Computed values

formula & system & functional & remark & result \\
\hline
amorphous mixed oxide of indium, gallium and zinc in the atomic proportions 2:1:3 & Zn atom (bonded to 4 O; 1.74 Å from the defect) at an O vacancy holding two H (charge +2; as one H on metal and a hydroxyl; the missing O was bonded to 1 In and 3 Zn; nearest metals Zn at 1.7 Å, Zn at 2.2 Å, Zn at 2.2 Å, In at 2.5 Å and Zn at 3.0 Å) & HSE06 on r²SCAN geometries & such values missed their lab check; a learned potential made the glass & ⁶⁷Zn quadrupole coupling constant (C_Q) 20.5 MHz \\
amorphous mixed oxide of indium, gallium and zinc in the atomic proportions 4:2:3 & In atom (with a share of the trapped electrons; neighbours O at 2.12, 2.24, 2.30, 2.47 and 2.52 Å; nearest metal In at 3.07 Å; 2.64 Å from the defect) at interstitial H (charge -1; as a hydroxyl; nearest metals In at 2.3 Å, Zn at 2.5 Å, In at 2.6 Å, Zn at 2.8 Å and In at 2.9 Å) & r2SCAN & not checked against measurements; a learned potential made the glass; metals trap two of the electrons, and in HSE06 such forms are almost never as stable as charge +1; includes a lasting rearrangement of the glass; without the cell's charged background, about 0.2 eV higher per unit of positive charge; with the core hole its sign may differ & initial-state In 1s core-level shift (CLS) from the mean In binding energy in the defect-free film 0.41 eV; initial-state In 1s core-level shift (CLS) from the same atom's binding energy in the pristine structure 0.48 eV \\
solid Zr(C13H14)Br2 (C13H14 has SMILES CC(C)(c1ccc[cH-]1)c1ccc[cH-]1) & molecular crystal, space group P21/m, Z = 2 in the primitive cell & PBE0-D4//rev-vdW-DF2 & the same calculation in rev-vdW-DF2 missed its lab check on differences between like compounds; melting and decomposition are ignored; this method overstates metal-organics' vapor pressures, on average over tenfold & decimal logarithm of the saturated vapour pressure in Pa at 25 °C -3.5; decimal logarithm of the saturated vapour pressure in Pa at 150 °C 2.1; decimal logarithm of the saturated vapour pressure in Pa at 200 °C 3.4; decimal logarithm of the saturated vapour pressure in Pa at 250 °C 4.5; T_subl at p_sat = 1 Torr 425 K \\
gas-phase dissociative ionization e⁻ + HfCl(OMe) → Hf(OMe) + Cl⁺ + 2 e⁻ & - & r²SCAN-D4//ωB97X-D3(BJ) & not checked against measurements; the spin-orbit correction may lower a closed shell slightly too much & reaction threshold energy from thermochemistry at 0 K 18.30 eV \\
hydroxylated m-HfO2(-111) with 2.3 terminal and 2.3 bridging OH groups per nm² & band of the rock of CH3 bonded to C (mixed with the twist of CH2 bonded to C and Zn; the higher in wavenumber of 2 such; one mode per cell) at the reacting site after the step O-H* + ZnEt2 → O-ZnEt* + C2H6, 1.3 nm² surface cell & PBEsol & such values missed their lab check in r2SCAN+rVV10; the product may have lower forms & harmonic frequency 1197 cm^-1 \\
MoO2Cl2 adsorbed on bare amorphous InGaZnO4 & coverage 0.86 per nm², reacted: split into MoO2Cl (on Ga and O) and Cl (on Zn), 1 Mo-Cl bond opened & ωB97M-V//r²SCAN+rVV10 & not checked against measurements; one small patch, and a learned potential made the glass; other products may be lower & reactive adsorption energy relative to the gas-phase molecule (negative = exothermic) -3.34 eV \\
adsorbed CH3C(CH2)CH2 on Si-terminated Mo3Si(110) & - & RPBE//rev-vdW-DF2 & the same calculation in rev-vdW-DF2 missed its lab check & formation energy with CH4(g) and H2(g) as reference states 4.10 eV \\
an isolated pair of neutral Ag and Ba atoms & lowest electronic state found, spin-unrestricted & scalar-relativistic r²SCAN & - & ⟨S²⟩ at 0.35 Å 0.76; ⟨S²⟩ at 0.4 Å 0.76; ⟨S²⟩ at 0.45 Å 0.76; ⟨S²⟩ at 0.5 Å 3.76; ⟨S²⟩ at 0.6 Å 4.76; ⟨S²⟩ at 0.7 Å 3.76 \\
reaction Al(hfac)(CH3)2* → Al(hfac)(CH3)* + CH3* on Rh(111) & hfac: hexafluoroacetylacetonate & harmonic transition-state theory on rev-vdW-DF2 & this method missed its lab check on barriers; the barrier may be far too high, as the path may not begin at the reactant's lowest pose; the path may not begin at the reactant's pose & 300 °C reverse rate constant per site at unit coverages, log10(k/s⁻¹) 4.9; log10 of the reactive sticking coefficient at 300 °C 0.0 \\
gaseous P(NH2) & name: amidophosphorus & B2GP-PLYP-D3(BJ)//ωB97X-D3(BJ) & not checked against measurements; a ground state's spin is unsure & vertical ionization energy 7.70 eV; adiabatic ionization potential 7.45 eV; vertical electron affinity 0.44 eV; EA_ad 0.49 eV \\
scission of surface-bound Co(C2H5)Cl into surface-bound CoCl and C2H5 on Co(0001) & - & rev-vdW-DF2 & this method puts whole depositions too far uphill & reaction energy with each species adsorbed separately 0.18 eV \\
O-precovered Mo(110) (6.8 O per nm²) with adsorbed PF3 & supercell area of 1.75 nm² & r²SCAN+rVV10//rev-vdW-DF2 & the same calculation in rev-vdW-DF2 missed its lab check on clean surfaces; the clean surface's cell may differ in width & weakening of adsorption relative to the clean surface (positive if weaker) 0.13 eV \\
free-standing (111) slab of monoclinic (P21/c) Hf0.5Zr0.5O2 with 5 cation layers & hafnium and zirconium occupying alternate planes, 2 H2O added to each face of the 49 Å² cell & r²SCAN+rVV10 & not checked against measurements; sensitive to the arrangement of H & average cation–OH bond length for OH coordinated to 1 cation on the lower-vacuum-level face 2.08 angstrom; ⟨q_Bader⟩ for OH coordinated by 1 cation on the lower-E_vac surface -0.68 e; average bond length of OH bonded to 2 cations on the surface with the lower vacuum level 2.12 angstrom; average Bader charge of OH bonded to 2 cations on the surface with the lower vacuum level -0.67 e; average cation–H2O bond length for H2O coordinated to 1 cation on the lower-vacuum-level face 2.20 angstrom; ⟨q_Bader⟩ for H2O coordinated by 1 cation on the lower-E_vac surface 0.00 e \\
self-trapped-hole peroxide state (q = +2) in a-In-Ga-Zn-O with In:Ga:Zn = 3:2:1 & within a few Å of an O site at EV, initially d(O–Zn) = 1.89, 1.95 Å and d(O–In) = 2.00 Å & HSE06 (relaxed in HSE06) & a learned potential made the glass; not checked against measurements, and a related check on crystals missed; one site in one model & Ec − ε(+2/0) 1.69 eV; ε(+2/0) − Ev 0.91 eV \\
single Zn atom on freestanding pristine monolayer MoSe2 in the 1H phase & at its adsorption site & r²SCAN+rVV10 & - & net atomic charge of Zn from Bader analysis 0.07 e; Zn magnetic moment (Hirshfeld) 0.00 μB; total magnetisation 0 μB; shortest Zn–Se interatomic distance 3.33 angstrom \\
trivalent Si center back-bonded to two Si atoms and one O atom near the Si(001)/HfO2 interface & 0.4 Å into the Si from interface 1, the upper (001) face of Si against HfO2, total charge 0, reaction: Si• + HF → Si-F + H & RPBE & one path at one site in one model; the released atom ends up bonded, not free; an end point may not be fully relaxed; more than one step, with one saddle converged; not checked against measurements & activation energy for the reverse reaction, Ea,r 1.28 eV \\
amorphous SiO2 with 1.4 free OH per nm² & etch step (*O)SiF3 + HF(g) + H2O(g) → *OH + H2O(g) + SiF4(g) (HF breaking the last Si-O back bond, with H2O as the proton's relay; once the site has reacted with 2 HF), at the Si that starts bonded to F at 1.56, F at 1.57, F at 1.58 and O at 1.59 Å, whose 1.59 Å bond breaks, 1.45 nm² cell & rev-vdW-DF2//r²SCAN+rVV10 & r2SCAN+rVV10 missed its lab check on barriers; a higher saddle may lie on the way; one patch of a glass that a learned potential made; one site of one small amorphous model; the saddle covers only a later part of the step; the saddle covers only part of the step; the surface is metastable, as it has a lower form & reverse barrier from the adsorbed products 0.42 eV \\
scission of surface-bound CHCHCHCC into surface-bound CHCHCC and CH on Cu(111) & - & harmonic transition-state theory on optB88-vdW//rev-vdW-DF2 & the same calculation in rev-vdW-DF2 missed its lab check on barriers & decadic logarithm of the forward rate coefficient in s⁻¹ at 200 °C -5.0; decadic logarithm of the forward rate coefficient in s⁻¹ at 300 °C -1.9; decadic logarithm of the forward rate coefficient in s⁻¹ at 400 °C 0.3; 300 °C reverse rate constant per site at unit coverages, log10(k/s⁻¹) 9.7 \\
gas-phase elimination of an atomic iodine anion from C2F3I⁻ to leave C2F3 & parent molecule: trifluoroiodoethylene & ωB97M-V//ωB97X-D3(BJ) & not checked against measurements & dissociation energy D_0 0.92 eV \\
amorphous ZrSiO4 & reaction Zr-O + H2O → Zr-OH + H-O of one molecule with one Zr-O bond, at one 2.02 Å bond picked for a low product, with the attacked Zr bonded to 6 O, and the leaving O to 3 Zr at angles of 92° and 159° to the bond & r²SCAN+rVV10 & this method missed its lab check on reaction energies; a learned potential made the glass; other bonds change too; the search is unsure in glasses with a metal; the attacked bond doesn't fully break & reaction free energy ΔG (T = 25 °C, p = 1 bar for each gas) -1.00 eV; reaction free energy ΔG (T = 400 °C, p = 1 bar for each gas) -0.37 eV; reaction free energy ΔG (T = 900 °C, p = 1 bar for each gas) 0.42 eV \\
adsorbed SiBr3CH3 on W(110) & - & rev-vdW-DF2 & - & change in zero-point vibrational energy (ZPVE) upon adsorption -0.01 eV; sum of net atomic Bader charges over the adsorbate -0.14 e; work function change upon adsorption at one adsorbate per 1.14 nm² -1.51 eV; ω_max of the adsorbate (harmonic) 3036 cm^-1 \\
the gas-phase ion-pair formation e⁻ + Mo(C6H6)(CO)3 → Mo(CO)3⁻ + C6H6⁺ + e⁻ & - & r²SCAN-D4//ωB97X-D3(BJ) & not checked against measurements & reaction threshold energy from thermochemistry at 0 K 10.16 eV \\
TiN(111), with a full layer of NH in the places of the next N versus amorphous SiO2 with 4.1 OH per nm² & initial uptake of MoCl5 with no inhibitor, precursor at 10 Pa & transition-state theory on rev-vdW-DF2//r²SCAN+rVV10 (no better than guessing on published processes) & this method missed its lab check on sticking probabilities; first steps on ideal surfaces, not a film's selectivity; one patch of a glass that a learned potential made; the limits are for a further step that takes 1 s or no time; the slab has a lower form; this approach missed its lab check on selectivity; uptake on NH-covered TiN may be too high; uptake on SiO2 may be too low & lower limit of log10 of the uptake rate on NH-covered TiN over that on SiO2 (400 °C) -0.2; upper limit of log10 of the uptake rate on NH-covered TiN over that on SiO2 (400 °C) 2.5 \\
(100) surface of LiF & ligand transfer F* + HCl → Cl* + HF, which hands Cl to a top Li atom (originally bonded to 5 F), 1.18 nm² supercell & transition-state theory on r²SCAN+rVV10 & this method missed its lab check on barriers; a lower path may exist & base-10 logarithm of the forward rate per unoccupied site in s⁻¹, from the gas at 1 Torr, 150 °C -4.0; base-10 logarithm of the forward rate per unoccupied site in s⁻¹, from the gas at 1 Torr, 250 °C -2.6; base-10 logarithm of the forward rate per unoccupied site in s⁻¹, from the gas at 1 Torr, 350 °C -1.7; log10 of the unimolecular rate constant in s⁻¹ at 150 °C, adsorbed state to transition state 2.0; log10 of the unimolecular rate constant in s⁻¹ at 250 °C, adsorbed state to transition state 4.0; log10 of the unimolecular rate constant in s⁻¹ at 350 °C, adsorbed state to transition state 5.3 \\